With r2SCAN+rVV10, we obtain for BeAl5C2N3 [R3m] (temperature: 300) a highest principal lattice thermal conductivity (LTC) at room temperature from an r2SCAN phonon BTE calculation of 45.19 W m⁻¹ K⁻¹, a r2SCAN-BTE orientationally averaged lattice thermal conductivity at room temperature in the isotopically pure limit of 41.27 W m⁻¹ K⁻¹, a four-phonon contribution to the total scattering rate of heat-carrying phonons at room temperature (BTE, r2SCAN) of 3.7 %, a thermal-conductivity-weighted median phonon mean free path at room temperature from r2SCAN BTE calculations of 86.7 nm, a κ$_{lat}$ along the a axis at room temperature from the phonon Boltzmann equation in r2SCAN of 45.19 W m⁻¹ K⁻¹ and a lattice thermal conductivity along the b axis at room temperature (BTE, r2SCAN) of 45.19 W m⁻¹ K⁻¹.
Calculations on γ-In$_2$Se$_3$ [P6$_1$] with r2SCAN+rVV10 yield a highest principal lattice thermal conductivity (LTC) at room temperature from an r2SCAN phonon BTE calculation of 1.28 W m⁻¹ K⁻¹.
With r²SCAN, we obtain for Y$_2$Mo$_4$O$_{15}$ [P2$_1$/c] a highest principal lattice thermal conductivity (LTC) at room temperature from an r2SCAN phonon BTE calculation of 1.33 W m⁻¹ K⁻¹.
With r²SCAN, we obtain for Th3Sb4 [I-43d] (temperature: 300) a highest principal lattice thermal conductivity (LTC) at room temperature from an r2SCAN phonon BTE calculation of 2.78 W m⁻¹ K⁻¹, a r2SCAN-BTE orientationally averaged lattice thermal conductivity at room temperature in the isotopically pure limit of 2.79 W m⁻¹ K⁻¹, a four-phonon contribution to the total scattering rate of heat-carrying phonons at room temperature (BTE, r2SCAN) of 4.9 %, a thermal-conductivity-weighted median phonon mean free path at room temperature from r2SCAN BTE calculations of 29.5 nm, a κ$_{lat}$ along the a axis at room temperature from the phonon Boltzmann equation in r2SCAN of 2.78 W m⁻¹ K⁻¹ and a lattice thermal conductivity along the b axis at room temperature (BTE, r2SCAN) of 2.78 W m⁻¹ K⁻¹. In experiments on it, the thermal conductivity is 7.48 W/(m K).
Calculations on Cs$_4$CdIn$_2$Si$_{20}$ [P4$_2$/mmc] (temperature: 300) with r²SCAN yield a highest principal lattice thermal conductivity (LTC) at room temperature from an r2SCAN phonon BTE calculation of 5.32 W m⁻¹ K⁻¹, a r2SCAN-BTE orientationally averaged lattice thermal conductivity at room temperature in the isotopically pure limit of 5.28 W m⁻¹ K⁻¹, a four-phonon contribution to the total scattering rate of heat-carrying phonons at room temperature (BTE, r2SCAN) of 4.4 %, a thermal-conductivity-weighted median phonon mean free path at room temperature from r2SCAN BTE calculations of 233.1 nm, a κ$_{lat}$ along the a axis at room temperature from the phonon Boltzmann equation in r2SCAN of 5.14 W m⁻¹ K⁻¹ and a lattice thermal conductivity along the b axis at room temperature (BTE, r2SCAN) of 5.14 W m⁻¹ K⁻¹.
Calculations on MgBe$_2$H$_6$ [P$\bar{3}$1m] (temperature: 300) with r²SCAN yield a highest principal lattice thermal conductivity (LTC) at room temperature from an r2SCAN phonon BTE calculation of 18.99 W m⁻¹ K⁻¹, a r2SCAN-BTE orientationally averaged lattice thermal conductivity at room temperature in the isotopically pure limit of 17.05 W m⁻¹ K⁻¹, a four-phonon contribution to the total scattering rate of heat-carrying phonons at room temperature (BTE, r2SCAN) of 7.2 %, a thermal-conductivity-weighted median phonon mean free path at room temperature from r2SCAN BTE calculations of 72.2 nm, a κ$_{lat}$ along the a axis at room temperature from the phonon Boltzmann equation in r2SCAN of 14.98 W m⁻¹ K⁻¹ and a lattice thermal conductivity along the b axis at room temperature (BTE, r2SCAN) of 14.98 W m⁻¹ K⁻¹.
Calculations on Cs$_4$PbSi$_3$ [P$\bar{4}$3n] (temperature: 300) with r²SCAN yield a highest principal lattice thermal conductivity (LTC) at room temperature from an r2SCAN phonon BTE calculation of 0.23 W m⁻¹ K⁻¹, a r2SCAN-BTE orientationally averaged lattice thermal conductivity at room temperature in the isotopically pure limit of 0.23 W m⁻¹ K⁻¹, a four-phonon contribution to the total scattering rate of heat-carrying phonons at room temperature (BTE, r2SCAN) of 8.0 %, a thermal-conductivity-weighted median phonon mean free path at room temperature from r2SCAN BTE calculations of 21.1 nm, a κ$_{lat}$ along the a axis at room temperature from the phonon Boltzmann equation in r2SCAN of 0.23 W m⁻¹ K⁻¹ and a lattice thermal conductivity along the b axis at room temperature (BTE, r2SCAN) of 0.23 W m⁻¹ K⁻¹.
Calculations on h-BN-type MgO (temperature: 300) with r²SCAN yield a highest principal lattice thermal conductivity (LTC) at room temperature from an r2SCAN phonon BTE calculation of 128.02 W m⁻¹ K⁻¹, a r2SCAN-BTE orientationally averaged lattice thermal conductivity at room temperature in the isotopically pure limit of 88.31 W m⁻¹ K⁻¹, a four-phonon contribution to the total scattering rate of heat-carrying phonons at room temperature (BTE, r2SCAN) of 5.3 %, a thermal-conductivity-weighted median phonon mean free path at room temperature from r2SCAN BTE calculations of 84.3 nm, a κ$_{lat}$ along the a axis at room temperature from the phonon Boltzmann equation in r2SCAN of 58.48 W m⁻¹ K⁻¹ and a lattice thermal conductivity along the b axis at room temperature (BTE, r2SCAN) of 58.48 W m⁻¹ K⁻¹. Experiment gives MgO (Fm-3m) a thermal conductivity of 34.3 W/(m K) (ceramic, 293 K, 3-7% porosity).
Calculations on In$_2$AsP [P$\bar{4}$m2] (temperature: 300) with r²SCAN yield a highest principal lattice thermal conductivity (LTC) at room temperature from an r2SCAN phonon BTE calculation of 43.03 W m⁻¹ K⁻¹, a r2SCAN-BTE orientationally averaged lattice thermal conductivity at room temperature in the isotopically pure limit of 42.16 W m⁻¹ K⁻¹, a Γ$_{4ph}$/Γ$_{total}$ of heat-carrying phonons (r2SCAN, 300 K) of 30 %, a thermal-conductivity-weighted median phonon mean free path at room temperature from r2SCAN BTE calculations of 1166.3 nm, a κ$_{lat}$ along the a axis at room temperature from the phonon Boltzmann equation in r2SCAN of 43.03 W m⁻¹ K⁻¹ and a lattice thermal conductivity along the b axis at room temperature (BTE, r2SCAN) of 43.03 W m⁻¹ K⁻¹.
Calculations on CsKSb [R$\bar{3}$m] with r2SCAN+rVV10 yield a highest principal lattice thermal conductivity (LTC) at room temperature from an r2SCAN phonon BTE calculation of 0.54 W m⁻¹ K⁻¹.
Calculations on Fe7Ga5Al19 [R-3] with r²SCAN yield a highest principal lattice thermal conductivity (LTC) at room temperature from an r2SCAN phonon BTE calculation of 1.08 W m⁻¹ K⁻¹.
Calculations on GaAlF$_6$ [R$\bar{3}$] (temperature: 300) with r²SCAN yield a highest principal lattice thermal conductivity (LTC) at room temperature from an r2SCAN phonon BTE calculation of 15.36 W m⁻¹ K⁻¹, a r2SCAN-BTE orientationally averaged lattice thermal conductivity at room temperature in the isotopically pure limit of 12.42 W m⁻¹ K⁻¹, a four-phonon contribution to the total scattering rate of heat-carrying phonons at room temperature (BTE, r2SCAN) of 6.9 %, a thermal-conductivity-weighted median phonon mean free path at room temperature from r2SCAN BTE calculations of 23.8 nm, a κ$_{lat}$ along the a axis at room temperature from the phonon Boltzmann equation in r2SCAN of 10.91 W m⁻¹ K⁻¹ and a lattice thermal conductivity along the b axis at room temperature (BTE, r2SCAN) of 10.91 W m⁻¹ K⁻¹.
Calculations on MgAlSiP$_3$ [C222] (temperature: 300) with r²SCAN yield a highest principal lattice thermal conductivity (LTC) at room temperature from an r2SCAN phonon BTE calculation of 39.43 W m⁻¹ K⁻¹, a r2SCAN-BTE orientationally averaged lattice thermal conductivity at room temperature in the isotopically pure limit of 35.39 W m⁻¹ K⁻¹, a four-phonon contribution to the total scattering rate of heat-carrying phonons at room temperature (BTE, r2SCAN) of 6.6 %, a thermal-conductivity-weighted median phonon mean free path at room temperature from r2SCAN BTE calculations of 202.0 nm, a κ$_{lat}$ along the a axis at room temperature from the phonon Boltzmann equation in r2SCAN of 30.69 W m⁻¹ K⁻¹ and a lattice thermal conductivity along the b axis at room temperature (BTE, r2SCAN) of 39.43 W m⁻¹ K⁻¹.
Calculations on WMoTe4 [P-6m2] (temperature: 300) with r2SCAN+rVV10 yield a highest principal lattice thermal conductivity (LTC) at room temperature from an r2SCAN phonon BTE calculation of 25.52 W m⁻¹ K⁻¹, a r2SCAN-BTE orientationally averaged lattice thermal conductivity at room temperature in the isotopically pure limit of 18.46 W m⁻¹ K⁻¹, a four-phonon contribution to the total scattering rate of heat-carrying phonons at room temperature (BTE, r2SCAN) of 3.0 %, a thermal-conductivity-weighted median phonon mean free path at room temperature from r2SCAN BTE calculations of 111.5 nm, a κ$_{lat}$ along the a axis at room temperature from the phonon Boltzmann equation in r2SCAN of 25.52 W m⁻¹ K⁻¹ and a lattice thermal conductivity along the b axis at room temperature (BTE, r2SCAN) of 25.52 W m⁻¹ K⁻¹.
With r²SCAN, we obtain for Fe2OsTe6 [P-31m] (temperature: 300) a highest principal lattice thermal conductivity (LTC) at room temperature from an r2SCAN phonon BTE calculation of 12.17 W m⁻¹ K⁻¹, a r2SCAN-BTE orientationally averaged lattice thermal conductivity at room temperature in the isotopically pure limit of 11.48 W m⁻¹ K⁻¹, a four-phonon contribution to the total scattering rate of heat-carrying phonons at room temperature (BTE, r2SCAN) of 4.8 %, a thermal-conductivity-weighted median phonon mean free path at room temperature from r2SCAN BTE calculations of 66.1 nm, a κ$_{lat}$ along the a axis at room temperature from the phonon Boltzmann equation in r2SCAN of 9.95 W m⁻¹ K⁻¹ and a lattice thermal conductivity along the b axis at room temperature (BTE, r2SCAN) of 9.95 W m⁻¹ K⁻¹.
With r²SCAN, we obtain for SrPt$_2$As$_2$ [Pbcn] (temperature: 300) a highest principal lattice thermal conductivity (LTC) at room temperature from an r2SCAN phonon BTE calculation of 7.88 W m⁻¹ K⁻¹, a r2SCAN-BTE orientationally averaged lattice thermal conductivity at room temperature in the isotopically pure limit of 6.29 W m⁻¹ K⁻¹, a four-phonon contribution to the total scattering rate of heat-carrying phonons at room temperature (BTE, r2SCAN) of 4.6 %, a thermal-conductivity-weighted median phonon mean free path at room temperature from r2SCAN BTE calculations of 44.4 nm, a κ$_{lat}$ along the a axis at room temperature from the phonon Boltzmann equation in r2SCAN of 7.88 W m⁻¹ K⁻¹ and a lattice thermal conductivity along the b axis at room temperature (BTE, r2SCAN) of 6.27 W m⁻¹ K⁻¹.
Calculations on AlN [Fm$\bar{3}$m] (temperature: 300, grain: 20) with r²SCAN yield a highest principal lattice thermal conductivity (LTC) at room temperature from an r2SCAN phonon BTE calculation of 75.33 W m⁻¹ K⁻¹, a r2SCAN-BTE orientationally averaged lattice thermal conductivity at room temperature in the isotopically pure limit of 75.38 W m⁻¹ K⁻¹, a four-phonon contribution to the total scattering rate of heat-carrying phonons at room temperature (BTE, r2SCAN) of 6.0 %, a thermal-conductivity-weighted median phonon mean free path at room temperature from r2SCAN BTE calculations of 66.4 nm, a κ$_{lat}$ along the a axis at room temperature from the phonon Boltzmann equation in r2SCAN of 75.33 W m⁻¹ K⁻¹ and a lattice thermal conductivity along the b axis at room temperature (BTE, r2SCAN) of 75.33 W m⁻¹ K⁻¹. As measured, AlN (wurtzite, P63mc) has a thermal conductivity of 2.85 W/(cm K) (300 K, highest measured value).
With r²SCAN, we obtain for ZnBe$_2$Se$_3$ [P3m1] (temperature: 300, grain: 20) a highest principal lattice thermal conductivity (LTC) at room temperature from an r2SCAN phonon BTE calculation of 28.24 W m⁻¹ K⁻¹, a r2SCAN-BTE orientationally averaged lattice thermal conductivity at room temperature in the isotopically pure limit of 27.47 W m⁻¹ K⁻¹, a four-phonon contribution to the total scattering rate of heat-carrying phonons at room temperature (BTE, r2SCAN) of 8.4 %, a thermal-conductivity-weighted median phonon mean free path at room temperature from r2SCAN BTE calculations of 126.8 nm, a κ$_{lat}$ along the a axis at room temperature from the phonon Boltzmann equation in r2SCAN of 28.24 W m⁻¹ K⁻¹ and a lattice thermal conductivity along the b axis at room temperature (BTE, r2SCAN) of 28.24 W m⁻¹ K⁻¹.
Calculations on RhTaO$_4$ [I4$_1$md] (temperature: 300) with r²SCAN yield a highest principal lattice thermal conductivity (LTC) at room temperature from an r2SCAN phonon BTE calculation of 15.50 W m⁻¹ K⁻¹, a r2SCAN-BTE orientationally averaged lattice thermal conductivity at room temperature in the isotopically pure limit of 15.20 W m⁻¹ K⁻¹, a four-phonon contribution to the total scattering rate of heat-carrying phonons at room temperature (BTE, r2SCAN) of 4.3 %, a thermal-conductivity-weighted median phonon mean free path at room temperature from r2SCAN BTE calculations of 91.3 nm, a κ$_{lat}$ along the a axis at room temperature from the phonon Boltzmann equation in r2SCAN of 15.04 W m⁻¹ K⁻¹ and a lattice thermal conductivity along the b axis at room temperature (BTE, r2SCAN) of 15.04 W m⁻¹ K⁻¹.
With r2SCAN+rVV10, we obtain for Sr$_3$LuBi$_3$ [Pnma] a highest principal lattice thermal conductivity (LTC) at room temperature from an r2SCAN phonon BTE calculation of 1.13 W m⁻¹ K⁻¹.
Calculations on Ag$_3$AuGa$_4$Te$_8$ [P222$_1$] with r2SCAN+rVV10 yield a highest principal lattice thermal conductivity (LTC) at room temperature from an r2SCAN phonon BTE calculation of 0.57 W m⁻¹ K⁻¹.
Calculations on AgAlGe2As4 [I-4] (temperature: 300, grain: 50) with r²SCAN yield a highest principal lattice thermal conductivity (LTC) at room temperature from an r2SCAN phonon BTE calculation of 10.19 W m⁻¹ K⁻¹, a r2SCAN-BTE orientationally averaged lattice thermal conductivity at room temperature in the isotopically pure limit of 9.68 W m⁻¹ K⁻¹, a four-phonon contribution to the total scattering rate of heat-carrying phonons at room temperature (BTE, r2SCAN) of 12.5 %, a thermal-conductivity-weighted median phonon mean free path at room temperature from r2SCAN BTE calculations of 243.2 nm, a κ$_{lat}$ along the a axis at room temperature from the phonon Boltzmann equation in r2SCAN of 10.19 W m⁻¹ K⁻¹ and a lattice thermal conductivity along the b axis at room temperature (BTE, r2SCAN) of 10.19 W m⁻¹ K⁻¹.
With r2SCAN+rVV10, we obtain for KAl3SnP4 [R3m] (temperature: 300) a highest principal lattice thermal conductivity (LTC) at room temperature from an r2SCAN phonon BTE calculation of 16.74 W m⁻¹ K⁻¹, a r2SCAN-BTE orientationally averaged lattice thermal conductivity at room temperature in the isotopically pure limit of 12.30 W m⁻¹ K⁻¹, a four-phonon contribution to the total scattering rate of heat-carrying phonons at room temperature (BTE, r2SCAN) of 12.1 %, a thermal-conductivity-weighted median phonon mean free path at room temperature from r2SCAN BTE calculations of 32.8 nm, a κ$_{lat}$ along the a axis at room temperature from the phonon Boltzmann equation in r2SCAN of 16.74 W m⁻¹ K⁻¹ and a lattice thermal conductivity along the b axis at room temperature (BTE, r2SCAN) of 16.74 W m⁻¹ K⁻¹.
With r2SCAN+rVV10, we obtain for zinc-blende AlP [F$\bar{4}$3m] (temperature: 300) a highest principal lattice thermal conductivity (LTC) at room temperature from an r2SCAN phonon BTE calculation of 105.71 W m⁻¹ K⁻¹, a r2SCAN-BTE orientationally averaged lattice thermal conductivity at room temperature in the isotopically pure limit of 105.71 W m⁻¹ K⁻¹, a four-phonon contribution to the total scattering rate of heat-carrying phonons at room temperature (BTE, r2SCAN) of 9.0 %, a thermal-conductivity-weighted median phonon mean free path at room temperature from r2SCAN BTE calculations of 218.1 nm, a κ$_{lat}$ along the a axis at room temperature from the phonon Boltzmann equation in r2SCAN of 105.71 W m⁻¹ K⁻¹ and a lattice thermal conductivity along the b axis at room temperature (BTE, r2SCAN) of 105.71 W m⁻¹ K⁻¹. When it is measured, the thermal conductivity is 0.9 W/(cm K), or 90 W/(m K) (300 K).